DFT results

Compound & Space group & Case & Method & Remark & Result & experiment \\
\hline
monoclinic Ba$_2$NdBiO$_6$(11$\bar{1}$) & C2/m & outermost layer O, subsurface NdBiO$_2$, from the bulk band edges & r2SCAN & 4f levels left out & valence band maximum below the vacuum level 5.34 eV & - \\
monoclinic Ga$_2$Se$_5$ & C2/m & - & r2SCAN+rVV10 & - & theoretical E$_g$ 1.40 eV & - \\
zinc-blende CdSe & F-43m & self-trapped hole & r2SCAN+rVV10 & no self-trapped carrier was found & energy gain upon self-trapping 0.00 eV & - \\
theta-Al2O3 & C2/m & Mg on Al's site, site 4i at 0.34 0 0.18 & r2SCAN with HSE06 band edges & further charges may be stable & full width at half maximum of the emission band at 300 K for electron capture at charge 0 0.78 eV & - \\
NaCl-type ScP(110) & - & outermost layer ScP, subsurface ScP & r2SCAN & - & out-of-plane displacement of outer scandium atoms (positive away from the slab centre) -0.20 angstrom; out-of-plane displacement of outer phosphorus atoms (positive away from the slab centre) 0.09 angstrom & - \\
orthorhombic MnGa$_2$TeO$_8$(010) & Cmmm & outermost layer 2 O, subsurface MnGa$_2$TeO$_4$ & r2SCAN+U & - & out-of-plane displacement of outer oxygen atoms (positive away from the slab centre) 0.03 angstrom & - \\
low-temperature monoclinic BaBiO$_3$ & P2$_1$/c & F substituting for O, Wyckoff 4e, fractional coordinates (0.31, 0.01, 0.24), defect formation energy minimized over allowed chemical potentials & r2SCAN with HSE06 band edges & further charges may be stable & defect formation energy of the +1 charge state for E$_F$ at the valence band edge 0.36 eV & - \\
tetragonal BaMo$_4$O$_8$(PO$_4$)$_2$ & I$\bar{4}$2m & O vacancy, atomic position 8i: 0.13, 0.13, 0.59 & HSE06 & - & E(2+/+) - E$_{VBM}$ 0.35 eV; E$_{CBM}$ - E(2+/+) 2.87 eV; E(+/0) - E$_{VBM}$ 1.15 eV; E$_{CBM}$ - E(+/0) 2.06 eV; E(0/−) - E$_{VBM}$ 2.63 eV; E$_{CBM}$ - E(0/−) 0.58 eV & - \\
rhombohedral K$_2$Sn(NH$_2$)$_6$ & R$\bar{3}$ & Ba substituting for K, host decomposition products as atomic reservoirs & r2SCAN with HSE06 band edges & further charges may be stable & defect formation energy of the +1 charge state for E$_F$ at the valence band edge -2.29 eV & - \\
SrMnF6 & R-3m & (11-20) surface, ending in 2 F over SrMnF2, from the bulk band edges & HSE06 & - & electron affinity (EA) 5.66 eV & - \\
rhombohedral MgHgO$_2$(11$\bar{2}$6) & R$\bar{3}$m & outermost layer O, subsurface MgHg & r2SCAN & - & surface energy 1.00 J/m² & - \\
2H-GaP & - & O substituting for P & r2SCAN with HSE06 band edges & - & E(+/0) - E$_{VBM}$ 1.16 eV; E$_{CBM}$ - E(+/0) 1.00 eV; E(0/−) - E$_{VBM}$ 1.28 eV; E$_{CBM}$ - E(0/−) 0.88 eV & GaP (F-43m): defect level above the valence band = 1.4515 eV (for O, donor, photoneutralization threshold), defect level below the conduction band = 0.9 eV (for O, donor, neutral state) \\
C & Fd-3m & Al on C's site next to P on C's site & HSE06 & - & pair binding energy (Al$_{C}^{+}$ + P$_{C}^{+}$ → (Al$_{C}$-P$_{C}$)$^{2+}$, isolated defects minus complex) -0.77 eV; pair binding energy (Al$_{C}^{0}$ + P$_{C}^{+}$ → (Al$_{C}$-P$_{C}$)$^{+}$, isolated defects minus complex) -0.83 eV; pair binding energy (Al$_{C}^{-}$ + P$_{C}^{+}$ → (Al$_{C}$-P$_{C}$)$^{0}$, isolated defects minus complex) -0.60 eV; pair binding energy (Al$_{C}^{-}$ + P$_{C}^{0}$ + e⁻ → (Al$_{C}$-P$_{C}$)$^{2-}$, isolated defects minus complex) -1.05 eV & - \\
orthorhombic ZnGeN$_2$(010) & - & outermost layer N, subsurface ZnGe & r2SCAN & - & E − E$_{VBM}$ of occupied surface states 0.15 eV; average surface stress (f$_{xx}$ + f$_{yy}$)/2 (positive in tension) -0.6 N/m & - \\
triclinic Ag$_6$Mo$_{10}$O$_{33}$ & P$\bar{1}$ & F substituting for O, atomic position 2i: 0.11, 0.67, 0.02 & r2SCAN with HSE06 band edges & further charges may be stable & number of unpaired electrons in the +1 charge state 0.00; number of unpaired electrons in the 0 charge state 1 & - \\
CaF2 & Fm-3m & interstitial H next to interstitial H & PBE0 & - & E(2+/0) - E$_{VBM}$ 4.33 eV; E(0/2−) - E$_{VBM}$ 8.38 eV & - \\